Task: estimate the the study of adsorption in BEEF-vdW (on RPBE's structures) result for tetragonal Mg1 Pt2 Sn3 (111) in P42/mcm, No. 132 (slab: large).
Answer: spread of the adsorption energy of O over BEEF-vdW's ensemble 0.38 eV, spread of the adsorption energy of CO over BEEF-vdW's ensemble 0.12 eV and spread of the adsorption energy of O less that of CO over BEEF-vdW's ensemble 0.41 eV

Q: What does r²SCAN give for hexagonal Ca1 Cu1 Sb1 (0001) in P63/mmc, No. 194?
A: The surface energy is 0.91 J/m2.

Task: estimate the r2SCAN+U result for tetragonal As4 Fe1 Ni1 O8 in P-4b2, No. 117.
Answer: largest atomic moment 3.43 μB, magnetisation 0.00 T and lead of parallel spins over the best other order -7 meV per magnetic atom

Q: What does r2SCAN+rVV10 give for rhombohedral C2 F33 N2 O1 P5 in R3m, No. 160?
A: The formation energy is -2.44 eV/atom.

Q: What does r²SCAN give for Cs6CaV2O8Te in P-3m1?
A: The density is 3.83 g/cm³, the energy above competing phases is -24 meV/atom and the cohesive energy is 4.62 eV/atom.

Task: estimate the r²SCAN result for tetragonal C1 Mo1 N1 Zr2 in P4/nmm, No. 129.
Answer: calculated band gap 0.00 eV

Task: estimate the r²SCAN result for triclinic Cu8 Pb1 Se12 Si3 (021) in P1, No. 1.
Answer: surface energy 0.30 J/m2

Task: estimate the r2SCAN+rVV10 result for monoclinic Bi2 O4 Sr1 in P21/m, No. 11.
Answer: volume 17.9 Å³/atom

Q: What does r2SCAN+rVV10 give for monoclinic In1 Na2 Pd1 Pt1 in Cc, No. 9?
A: The shear modulus is 16 GPa and the Young's modulus is 42 GPa.

Task: estimate the HSE06 result for orthorhombic Eu1 O3 Tc1 in Pnma, No. 62.
Answer: formation energy -2.25 eV/atom

Q: What does r2SCAN+rVV10 give for monoclinic ordered In0.5Ga0.5Te (001) in P2/m, No. 10?
A: The ionization energy is 5.22 eV.

Q: What does DD-RSH-CAM with spin-orbit coupling give for rhombohedral F2 O12 Sr3 Ta4 in R-3m, No. 166?
A: The calculated excess of the least direct gap over the band gap by DD-RSH-CAM is 0.25 eV.

Task: estimate the r²SCAN result for Ir2Ga2Ge in P-3m1.
Answer: volume 15.8 Å³/atom

Q: What does derived from HSE06, and from the study of doping limits (r2SCAN, against HSE06's band edges) give for orthorhombic Ca2 O5 Tl2 in Cmc21, No. 36?
A: The span between the two doping limits is 0.69 eV.

Q: What does RPBE give for the (11-2) surface of Ba2NiPd2PtTl2In2 in Pm?
A: The adsorption energy of O by RPBE is -0.20 eV, the adsorption energy of CO by RPBE is -1.41 eV and the adsorption energy of O less that of CO by RPBE is 1.21 eV.

Q: What does r2SCAN+U give for triclinic O12 Re1 Ti5 in P-1, No. 2?
A: The net magnetic moment is 0.00 μB/atom.

Q: What does r²SCAN give for trigonal Al3 Ni2 Pt1 in P-3m1, No. 164?
A: The net magnetic moment is 0.00 μB/atom.

Task: estimate the DD-RSH-CAM with spin-orbit coupling result for HgCd2F6 in P-3m1.
Answer: calculated band gap 6.52 eV

Task: estimate the r²SCAN result for rhombohedral Hf4 O15 Pb5 Zr1 in R-3, No. 148.
Answer: formation energy -2.71 eV/atom

Q: What does r2SCAN+rVV10 give for K2MgTiO4 in Pca21?
A: The bulk modulus is 56 GPa.

Task: estimate the r²SCAN result for Zr3NbMoMnGe3 in Immm.
Answer: shear modulus 72 GPa and Young's modulus 184 GPa

Task: estimate the r²SCAN result for Sr3Cu2O6 in I4/mmm.
Answer: net magnetic moment 0.00 μB/atom

Task: estimate the r2SCAN+rVV10 result for the (20-1) surface of Ba4P2S in Cc.
Answer: surface energy 0.70 J/m2

Q: What does r²SCAN give for the (10-12) surface of VWC2 in P63/mmc?
A: The work function is 4.26 eV.

Task: estimate the r²SCAN result for trigonal Pt8 Sb1 in P-3m1, No. 164.
Answer: density 19.58 g/cm³, energy above competing phases 37 meV/atom, cohesive energy 5.41 eV/atom and states at Fermi level 1.11 per eV per atom

Task: estimate the r²SCAN result for monoclinic Ir2 Mo1 in P21/m, No. 11.
Answer: net magnetic moment 0.00 μB/atom

Task: estimate the r²SCAN result for rhombohedral Ge7 Hf1 Se7 Y13 (3-1-24) in R3, No. 146 (remark: on the first side of (3−1−24), with the saddle 0.08 eV below the gas).
Answer: barrier to splitting gaseous H2 in r2SCAN 0 eV

Task: estimate the r2SCAN+rVV10 result for rhombohedral Br1 F1 Ga2 La5 Ni3 Si3 in R3m, No. 160.
Answer: volume 21.9 Å³/atom

Task: estimate the r²SCAN result for Ti4AlO2 in P63/mmc.
Answer: net magnetic moment 0.00 μB/atom

Q: What does r²SCAN give for cubic ordered Hf0.75Ti0.25C in Pm-3m, No. 221?
A: The net magnetic moment is 0.00 μB/atom.

Q: What does HSE06 give for monoclinic Ba1 O5 Ti2 in C2, No. 5?
A: The net magnetic moment is 0.00 μB/atom.

Q: What does HSE06 give for tetragonal Nb4 O5 in P42/nmc, No. 137?
A: The calculated least direct gap is 0.90 eV and the calculated band gap with spin-orbit coupling is 0.87 eV.